First-principles data

## Sn(NMe2)4 adsorbed on Ru(0001), with a quarter layer of O in hcp hollows (2×2), coverage 0.99 per nm², reacted: split into SnC6H18N3 (on Ru) and C2H6N (on Ru), 1 Sn-N bond opened
vdW-DF2 results
remark: not checked against measurements; other products may be lower
reactive adsorption energy from the gas (negative if exothermic): -2.56 eV

## the reaction MoBr3* → MoBr2* + Br* on Mo(111)
RPBE//rev-vdW-DF2 results
remark: the saddle is mainly another motion than the bond's breaking
barrier height from the adsorbed reactant to the transition state: 0.04 eV

## near-interfacial V_O defect containing 2 added H atoms, a-Al2O3 on a-In3GaZn2O8, 0.4 Å into the amorphous In3GaZn2O8 from interface 1
HSE06 results
remark: one site in one model; shallow levels aren't counted; the passivant doesn't stay bonded at the defect
lowest-formation-energy charge state across the whole amorphous In3GaZn2O8 band gap: 4 e

## gas-phase elimination of an atomic chlorine anion from RhCl3⁻ to leave RhCl2
ωB97M-V//ωB97X-D3(BJ) results
remark: not checked against measurements; a ground state's spin is unsure
fragmentation energy at 0 K: 2.59 eV

## non-crystalline In–Ga–Zn oxide with [In]:[Ga]:[Zn] = 1:1:4, O atom (bonded to 4 Zn; to 3 Zn without the defect; 2.50 Å from the defect) at interstitial H (charge -1; as H on metal; nearest metals Zn at 1.7 Å, In at 1.9 Å, Zn at 2.5 Å, In at 2.9 Å and Zn at 3.2 Å)
r²SCAN results
remark: not checked against measurements; a learned potential made the glass; usually not the lowest form at this charge; without the cell's charged background, about 0.2 eV higher per unit of positive charge; with the core hole its sign may differ
ΔE_B(O 1s, initial state) with respect to the pristine-film O average: -0.06 eV
change in the atom's initial-state O 1s binding energy on introducing the defect: 0.23 eV

## OH-terminated amorphous SiO2 (4.1 OH/nm²), reaction O-SiH2I* + H2O → O-SiH2(OH)* + HI (co-reactant's ligand exchange; following O-H* + SiH2I2 → O-SiH2I* + HI; the grafted Si is bonded to one O of the surface), 1.45 nm² cell
transition-state theory on r2SCAN+rVV10 results
remark: this method missed its lab check on barriers; one patch of a glass that a learned potential made
log10 of the surface reaction rate constant in s⁻¹, starting from the adsorbed state, at 300 °C: 5.9
log10 of the surface reaction rate constant in s⁻¹, starting from the adsorbed state, at 400 °C: 6.6

## N in an interstitial site at the coincidence boundary between WSi2(110) (tetragonal) and SiC(111) (3C polytype, Si-terminated), one solute atom per 0.71 nm², matched at 4:9 surface cells, rotated by 0.2°, SiC strained by -1.7% and -2.5%
RPBE results
remark: the same calculation in r2SCAN missed its lab check; an idealized interface, with no sites tried inside the SiC
Rice-Wang embrittlement energy per solute atom, signed negative for embrittlers and positive for cohesion enhancers, solute ending up on the WSi2 fracture surface: -0.57 eV

## CH3N(CH3)CH2CHN(CH3)CH3 adsorbate on the Al/Ni-terminated NiAl(110) facet
rev-vdW-DF2 results
sum of net atomic Bader charges over the adsorbate: -0.57 e
change in work function due to adsorption of one adsorbate per 0.94 nm²: -1.78 eV
wavenumber of the stiffest harmonic adsorbate mode: 3017 1/cm

## pristine CoSi2(111) terminated by a complete Si–Co–Si triple layer, C atom (in CF2; bonded to 2 F, and to Si and Co of the surface) of reacted CF3 (split into CF2 (on Co and Si) and F (on Si)), coverage 0.91 per nm²
PBEsol ΔSCF on r2SCAN+rVV10 geometries results
remark: its lab check passed, but had no case like this; other products may be lower
E_B(C 1s) (E_F = 0, calibrated to one experimental line): 286.74 eV

## diamond (carbon), O at a substitutional site (OC), charge +1, 1 unpaired electron, no free-carrier scattering
HSE06 (partly with r2SCAN force constants) + T-matrix and Boltzmann transport results
remark: the same calculation in r2SCAN missed its lab check on dopants that give free carriers; leaves out scattering by the defect's spin or reorientation; from a small supercell, whose images affect the defect strongly
phonon thermal conductivity at 300 K and a defect density of 1 × 10¹⁷ cm⁻³: 2610 W m-1 K-1
κ_ph (T = 300 K, n_def = 1 × 10¹⁸ cm⁻³): 2520 W m-1 K-1
phonon contribution to the thermal conductivity at 300 K with 1 × 10¹⁹ defects per cm³: 1980 W m-1 K-1
300 K lattice thermal conductivity at a defect density of 1E20 cm-3: 1000 W m-1 K-1
κ_ph (T = 300 K, n_def = 1 × 10²¹ cm⁻³): 415 W m-1 K-1

## gas-phase dissociative ionization e⁻ + MoOCl(NEtMe) → MoOCl⁺ + NEtMe + 2 e⁻
PBE0-D3(BJ)//ωB97X-D3(BJ) results
remark: not checked against measurements; a ground state's spin is unsure
thermochemical threshold at 0 K: 11.63 eV

## titanium nitride (TiN) (Fm-3m, cubic), interstitial O atom (O_{i}), under 1 bar each of H2O and H2, if no compound forms
r2SCAN+rVV10 on rescaled r2SCAN geometries results
remark: not checked against measurements
base-10 logarithm of the solid solubility of oxygen at 100 °C in atoms per matrix atom: -60.1
base-10 logarithm of the solid solubility of oxygen at 400 °C in atoms per matrix atom: -34.5
base-10 logarithm of the solid solubility of oxygen at 800 °C in atoms per matrix atom: -22.4

## clean TiN(100) vs. amorphous Si3N4 (4.3 NH2/nm², 4.3 NH/nm²), initial uptake of (1-ethyl-1,4-cyclohexadiene)(ethylbenzene)ruthenium after the inhibitor acetic acid (100 Pa; a layer with a one-molecule gap in each cell wherever it stays), precursor at 10 Pa
transition-state theory on rev-vdW-DF2//r2SCAN+rVV10 (no better than guessing on published processes) results
remark: this method missed its lab check on sticking probabilities; first steps on ideal surfaces, not a film's selectivity; one patch of a glass that a learned potential made; the slab has a lower form; this approach missed its lab check on selectivity; uptake on Si3N4 is rough; uptake on TiN(100) is rough
decimal log of the ratio of uptake rates on TiN(100) and on Si3N4 at 150 °C: -13.4
decimal log of the ratio of uptake rates on TiN(100) and on Si3N4 at 250 °C: -12.1
decimal log of the ratio of uptake rates on TiN(100) and on Si3N4 at 350 °C: -11.2

## amorphous Ga2O3 (a-Ga2O3), O atom (neighbours Ga at 1.82 Å (which has 3 O), Ga at 1.87 Å (5 O), Ga at 1.93 Å (5 O); 6.1 Å from the defect) at an O vacancy holding one H (charge 0; as H on metal; the missing O was bonded to 3 Ga; nearest metals Ga at 1.8 Å, Ga at 1.8 Å, Ga at 1.9 Å, Ga at 3.1 Å and Ga at 3.7 Å)
HSE06 on r2SCAN geometries results
remark: not checked against measurements; a learned potential made the glass; this form is never the stable one in HSE06
¹⁷O isotropic hyperfine coupling constant: -59.9 MHz
¹⁷O hyperfine tensor eigenvalue closest to zero: -49.9 MHz
principal ¹⁷O hyperfine coupling constant of intermediate magnitude: -50.0 MHz
principal ¹⁷O hyperfine coupling constant of largest magnitude: -79.8 MHz

## wurtzite ZnO doped with 33.3% Mg on the cation sites, (0001) film at 0% biaxial strain, one quasi-random Zn32Mg16O48 cell
LDA results
remark: not checked against measurements
unit-cell parameter a: 3.205 Å
c: 5.118 Å

## orthorhombic Pca2₁ ZrO2, (001) film at -1% biaxial strain, uniform polarization reversal with the polar and spacer layers swapping roles
r2SCAN+rVV10 results
mean anion–cation relative displacement: 0.594 Å
effective anion charge averaged over the switching path: -2.01 e

## a-Ta2O5 with a surface OH coverage of 4.7 per nm², MoCl5 adsorbed, 1.27 nm² cell, gas at 10 Pa
transition-state theory on rev-vdW-DF2//r2SCAN+rVV10 results
remark: not checked against measurements; includes a surface proton's move; one patch of a glass that a learned potential made; the slab has a lower form
log10 of the equilibrium fractional coverage of the molecular (non-dissociated) precursor state at 250 °C, ignoring its reactions: 0.0

## Cu (Fm-3m), Cd on Cu's site at the top of the slip by 1/2[1-10] on (110)
RPBE on r2SCAN geometries results
remark: not checked against measurements
ΔE_seg (site adjacent to the fault plane, nearest position, negative = segregation favored): -0.116 eV

## wurtzite AlN (P63mc), V on Al's site, neutral, 2 unpaired electrons
r²SCAN results
d(V–N) for the 3 closest N atoms: 1.97 Å
k_stretch(V–N) for the 3 nearest N atoms: 9.7 eV/Å²
d(V–N) for the 4th nearest N atom: 2.02 Å
spring constant along the line from vanadium to the 4th closest nitrogen atom: 7.3 eV/Å²

## a-SiCN:H with 39 at.% H (modeled as Si36N22C28H54), reaction Si-C + HBr → Si-Br + H-C of one molecule with one Si-C bond, at one 1.92 Å bond picked for a low transition state, with the attacked Si bonded to 2 N and 2 C, and the leaving C to 1 H and 3 Si at angles of 93°, 102° and 146° to the bond, at the transition state
r2SCAN+rVV10 results
remark: the glass is a bond-switching model; the highest of 2 saddles
Bader charge on the attacked Si atom: 2.88 e
Bader charge on the leaving C atom: -2.01 e
Bader effective charge of the Br atom originating from the molecule: -0.48 e
net Bader charge on the transferring H: 0.27 e

## gaseous CrO2, name: chromium dioxide
PBE0-D3(BJ)//ωB97X-D3(BJ) results
remark: the double hybrid and the other functionals disagree
adiabatic ionisation energy: 9.90 eV

## beta-silicon carbide, B-on-C substitution (BC), charge -1
PBEsol results
isotropic on-site force constant of B: 25.6 eV/Å²

## InRh2La2 (P4/mbm, tetragonal), r2SCAN structure
r2SCAN+SOC + Boltzmann transport with a constant mean free path results
remark: the same calculation in r2SCAN missed its lab check
initial slope dρ_H/dB of the ordinary Hall resistivity for B ∥ a at 295 K (negative if electron-like): -2.69 ×10⁻¹⁰ m³/C
ordinary Hall resistivity per unit field ρ_H/B at 295 K for weak B along c (negative for electron-like conduction): -7.27 ×10⁻¹⁰ m³/C
orientationally averaged weak-field ordinary Hall coefficient at 295 K: -4.22 ×10⁻¹⁰ m³/C

## dissociation of adsorbed CHCHCHC into adsorbed CHCHCH and adsorbed C on the Si-terminated (112) surface of tetragonal WSi2
RPBE//rev-vdW-DF2 results
remark: the surface itself rearranges; the barrier may be too low, as DFT didn't follow the whole path; a much lower path may exist
barrier height from the adsorbed reactant to the transition state: 1.59 eV